DFT results

Compound	Space group	Method	Sizes of spin moments (with spin-orbit coupling, Pu) [μB]
Zn<sub>2</sub>Pu	Fd-3m	r2SCAN	4.95